DFT results

r2SCAN run on tetragonal Nb₅Ga₃ [I4/mcm] finished: C11 = 339 GPa, C12 = 96.5 GPa, C13 = 104 GPa, C33 = 298 GPa, C44 = 56.3 GPa, C66 = 109 GPa
r2SCAN run on Y2Cu3Zn2 [C2/m] finished: unscreened intraband plasma energy = 4.25 eV, lowest bare plasma energy over all polarisations = 3.24 eV, lowest plasmon energy = 13.13 eV, −ε1/ε2 at 633 nm = 0.55, percentage of solar radiation absorbed by an opaque slab = 34 %, luminous transmittance of a 10 nm thick film = 33 %
r2SCAN+rVV10 shifted to the HSE06 gap run on monoclinic C₅H₈AgBrN₂ [C2/c] finished: long-wavelength index of refraction = 1.75, ε∞ = 3.05, refractive index at 589 nm = 1.78, optical anisotropy Δn in the long-wavelength limit = 0.080, double refraction for 589 nm light = 0.081, Abbe number = 31
r2SCAN+rVV10 run on monoclinic Zr₂VTe₄ [C2/m] finished: NN V–Te separation = 2.77 Å, NN Zr–Te separation = 2.87 Å
r2SCAN run on tetragonal ScPt₉Ga₂ [P4/mmm] finished: scandium 3d occupation number per atom = 1.9, scandium 3d band centre (filled states only, Fermi level at zero) = -3.15 eV, platinum 5d occupation number per atom = 8.9, platinum 5d band centre (filled states only, Fermi level at zero) = -3.46 eV, gallium 4s occupation number per atom = 1.3, gallium 4s band centre (filled states only, Fermi level at zero) = -6.80 eV
r2SCAN run on monoclinic TlY(SeO₄)₂ [C2/m] finished: energy above the convex hull = 0.0 meV/atom, atomisation energy per atom = 4.33 eV atom⁻¹, calculated density = 4.41 g/cm3, formation energy E_f calculated with spin–orbit coupling (SOC) = -1.475 eV atom⁻¹
r2SCAN run on ScCr2Al4 [I4/mmm] finished: imaginary part of the interband dielectric function at 3 eV = 18, imaginary part of the interband dielectric function at 5 eV = 11
r2SCAN run on hexagonal BaMg₃Au₂ [P6/mmm] finished: imaginary part of the interband dielectric function at 3 eV = 4.4, imaginary part of the interband dielectric function at 5 eV = 3.6
r2SCAN run on rhombohedral KSr₃RhO₆ [R3̄c] finished: effective hole mass parallel to the ab plane = 4.3 m₀, c-axis hole effective mass = 8.1 m₀
r2SCAN run on rhombohedral NaY₂BiO₆ [R3] finished: energy above the convex hull = 62 meV/atom, atomisation energy per atom = 5.41 eV atom⁻¹, calculated density = 5.83 g/cm3, formation energy E_f calculated with spin–orbit coupling (SOC) = -2.498 eV atom⁻¹
r2SCAN+rVV10 run on trigonal KTlPaBr₆ [P3̄1c] finished: formation enthalpy = -1.6 eV atom⁻¹
r2SCAN run on tetragonal VMnCo₂ [P4/mmm] finished: PDOS(EF) of vanadium 3d orbitals per eV per atom of V = 0.45, PDOS(EF) of manganese 3d orbitals per eV per atom of Mn = 0.38, PDOS(EF) of cobalt 3d orbitals per eV per atom of Co = 0.49
r2SCAN run on orthorhombic UPu₂S₆ [Immm] finished: formation enthalpy = -1.8 eV atom⁻¹
r2SCAN run on hexagonal ScMn₆Si₆ [P6/mmm] finished: Drude plasma energy ħΩ_p = 2.00 eV, Fermi-surface rms average of vF = 3.09 ×10⁵ m/s, figure of merit ρ0λ = 39.5 ×10⁻¹⁶ Ω m², smallest intraband plasma frequency = 1.32 eV, maximum plasma frequency = 2.27 eV, product of bulk resistivity and mean free path (ρ0λ) along the optimal axis = 31.3 ×10⁻¹⁶ Ω m²
r2SCAN+rVV10 run on trigonal KGaPaCl₆ [P3̄1c] finished: magnetization = 0.040 T
r2SCAN+U run on monoclinic Li₂CoAlO₄ [C2/m] finished: hole effective mass along [010] = 4.0 m₀, effective mass of holes at 10° to the c-axis = 4.2 m₀, valence-band hole effective mass at an angle of 10° to the reciprocal axis a* = 10 m₀